{"compound": "MnGe7O16", "space_group": "Immm", "method": "HSE", "heat of formation [eV per atom]": -1.69}
{"compound": "monoclinic hafnium tungstate (HfW2O8)", "space_group": "C2/c", "method": "r²SCAN", "heat of formation [eV per atom]": -2.68}
{"compound": "AlTiO3", "space_group": "R32", "method": "r²SCAN", "heat of formation [eV per atom]": -3.16}
{"compound": "tetragonal NbAu4", "space_group": "I4/mmm", "method": "r²SCAN", "heat of formation [eV per atom]": -0.10}
{"compound": "IrTe2", "space_group": "P-3m1", "method": "optB88-vdW", "heat of formation [eV per atom]": -0.24}
{"compound": "tetragonal Cs2ZnPb", "space_group": "P4_2/m", "method": "HSE", "heat of formation [eV per atom]": -0.12}
{"compound": "tetragonal Mg2InGa4", "space_group": "I4/mmm", "method": "r²SCAN", "heat of formation [eV per atom]": -0.12}
{"compound": "rhombohedral CoRuBe8AlSi", "space_group": "R3m", "method": "r²SCAN", "heat of formation [eV per atom]": -0.36}
{"compound": "hexagonal Al3BS6", "space_group": "P6_3", "method": "r²SCAN", "heat of formation [eV per atom]": -1.02}
{"compound": "CdZn2Te3", "space_group": "Cc", "method": "r²SCAN", "heat of formation [eV per atom]": -0.56}
{"compound": "monoclinic Ta2PdSe6", "space_group": "C2/m", "method": "r2SCAN+rVV10", "heat of formation [eV per atom]": -0.79}
{"compound": "Li2MgMn3GeAs2", "space_group": "Cmme", "method": "r²SCAN", "heat of formation [eV per atom]": -0.56}
{"compound": "Ti2AlC MAX phase", "space_group": "P63/mmc", "method": "r²SCAN", "heat of formation [eV per atom]": -0.79}
{"compound": "PdSiO2", "space_group": "P63/mmc", "method": "r²SCAN", "heat of formation [eV per atom]": -1.72}
{"compound": "rhombohedral Sr2Ni5Ge3", "space_group": "R-3m", "method": "r²SCAN", "heat of formation [eV per atom]": -0.44}
{"compound": "Rb2Hg2ZnSnSb4", "space_group": "P21212", "method": "HSE", "heat of formation [eV per atom]": -0.24}
{"compound": "tetragonal ThZr5Ge2O16", "space_group": "P-42m", "method": "r²SCAN", "heat of formation [eV per atom]": -3.30}
{"compound": "CsRbInSb2", "space_group": "Pnma", "method": "r2SCAN+rVV10", "heat of formation [eV per atom]": -0.56}
{"compound": "rhombohedral HfSnN2", "space_group": "R-3m", "method": "r2SCAN+rVV10", "heat of formation [eV per atom]": -0.77}
{"compound": "monoclinic TlSc3Te5", "space_group": "C2/m", "method": "HSE", "heat of formation [eV per atom]": -1.28}
{"compound": "monoclinic ZnGaTiN3", "space_group": "P2_1", "method": "r²SCAN", "heat of formation [eV per atom]": -0.91}
{"compound": "cubic Cs2CaCdF6", "space_group": "Fm-3m", "method": "r²SCAN", "heat of formation [eV per atom]": -3.24}
{"compound": "orthorhombic TiNiB", "space_group": "Cmcm", "method": "r²SCAN", "heat of formation [eV per atom]": -0.71}
{"compound": "Mg2Zr7N9", "space_group": "P-3m1", "method": "r²SCAN", "heat of formation [eV per atom]": -1.79}
{"compound": "orthorhombic RuBe3", "space_group": "Pmma", "method": "r²SCAN", "heat of formation [eV per atom]": -0.38}
{"compound": "monoclinic Tl4Si2Te5Se", "space_group": "C2", "method": "r2SCAN+rVV10", "heat of formation [eV per atom]": -0.27}
{"compound": "tetragonal WFe2B2", "space_group": "P4/mbm", "method": "r²SCAN", "heat of formation [eV per atom]": -0.30}
{"compound": "tetragonal Y2BiO2", "space_group": "I4/mmm", "method": "r²SCAN", "heat of formation [eV per atom]": -2.94}
{"compound": "cubic Lu3CdO", "space_group": "Pm-3m", "method": "r²SCAN", "heat of formation [eV per atom]": -1.37}
{"compound": "monoclinic Bi2ZnO2F4", "space_group": "P2_1/c", "method": "HSE", "heat of formation [eV per atom]": -2.01}
{"compound": "cubic Hf2SiN4", "space_group": "Fd-3m", "method": "r²SCAN", "heat of formation [eV per atom]": -1.42}
{"compound": "rhombohedral NaBiTeSe", "space_group": "R-3m", "method": "r2SCAN+rVV10", "heat of formation [eV per atom]": -0.74}